DFT results

With PBEsol, we obtain for Sr and Ge co-doped wurtzite AlN (25% and 25% of cation sites, respectively) (zero stress, one Al24Sr12Ge12N48 special quasirandom structure (SQS)) (remark: not checked against measurements) an a of 3.346 Å and a c-axis lattice constant of 5.256 Å. With r²SCAN, we obtain for wurtzite ZnO with Li on 8.33% of the cation sites and Y on 8.33% of the cation sites (stress-free, one quasi-random Zn40Li4Y4O48 cell) (remark: not checked against measurements) an a of 3.291 Å and a c-axis lattice constant of 5.166 Å. With r²SCAN+rVV10, we obtain for Mg-Mo co-doped h-BN-like AlN (37.5% Mg, 12.5% Mo of cation sites), constrained to be planar (zero stress, one Al24Mg18Mo6N48 special quasirandom structure (SQS)) (remark: not checked against measurements) an a of 3.408 Å and a c-axis lattice constant of 4.289 Å. With PBEsol, we obtain for rutile TiO2 with 1 Mg for Ti and 2 Sb for Ti in 16 formula units (lowest arrangement found, stress-free, space group P1, the ideal rutile cell's axes a ≤ b) (remark: not checked against measurements; the rutile cell can't hold a distortion that may lower it) a lattice constant a of 4.617 Å, a b-axis length of 4.621 Å, a c lattice parameter of 2.972 Å, a unit-cell volume per formula unit (V/Z) of 31.70 Å3 and a maximum lattice angle deviation from 90° of 0.2 deg. With r²SCAN+rVV10, we obtain for a (001)-stacked superlattice of perovskite-structured BaTiO3 and BaSnO3 (3 and 1 cation planes in turn, stress-free, space group Amm2, pseudocubic axes a ≤ b) (remark: not checked against measurements) a lattice constant a of 4.067 Å, a b-axis length of 4.067 Å, a c lattice parameter of 3.989 Å, a unit-cell volume per formula unit (V/Z) of 65.97 Å3, a mean octahedron–anion–octahedron bond angle of 173.5 deg and a maximum lattice angle deviation from 90° of 0.3 deg. Calculations on Li-Hf co-doped h-BN-like GaN (12.5% Li, 25% Hf of cation sites), constrained to be planar (zero stress, one Ga30Hf12Li6N48 special quasirandom structure (SQS)) with r²SCAN+rVV10 (remark: not checked against measurements) yield an a of 3.445 Å and a c-axis lattice constant of 4.576 Å. With PBEsol, we obtain for Sr and Si co-doped wurtzite GaN (25% and 25% of cation sites, respectively) (zero stress, one Ga24Sr12Si12N48 special quasirandom structure (SQS)) (remark: not checked against measurements) an a of 3.343 Å and a c-axis lattice constant of 5.266 Å. With r²SCAN+rVV10, we obtain for zinc blende Al0.67Sc0.33N co-doped with 4.17% Mg and 4.17% Hf on the cation sites (zero stress, one Al28Sc16Hf2Mg2N48 special quasirandom structure (SQS)) (remark: not checked against measurements) an a of 4.568 Å. Calculations on flat-held layered hexagonal Zn0.67Mg0.33O containing S substituents on 2.08% of anion sites (zero stress, one Zn32Mg16O47S special quasirandom structure (SQS)) with PBEsol (remark: not checked against measurements) yield an a of 3.452 Å and a c-axis lattice constant of 4.406 Å. With LDA, we obtain for rutile TiO2 with 2 Y for Ti and 1 O vacancy in 8 formula units (lowest arrangement found, (101) film clamped to the lattice of MoO2, space group P1, the ideal rutile cell's axes) (remark: not checked against measurements; the film keeps a shear from its dopants' order) a lattice constant a of 4.631 Å, a b-axis length of 4.823 Å and a c lattice parameter of 3.094 Å. With LDA, we obtain for zinc blende AlN co-doped with 8.33% Mg and 8.33% Sn on the cation sites (zero stress, one Al40Mg4Sn4N48 special quasirandom structure (SQS)) (remark: not checked against measurements) an a of 4.411 Å. With LDA, we obtain for perovskite SrTiO3 with 1 Sr replaced by Ba and 1 Ti by Zr in a supercell of 8 formula units (one quasi-random cell, stress-free, space group R3, pseudocubic axes a ≤ b ≤ c) (remark: not checked against measurements) a lattice constant a of 3.896 Å, a b-axis length of 3.896 Å, a c lattice parameter of 3.896 Å, a unit-cell volume per formula unit (V/Z) of 59.12 Å3, a mean octahedron–anion–octahedron bond angle of 167.8 deg and a maximum lattice angle deviation from 90° of 0.1 deg.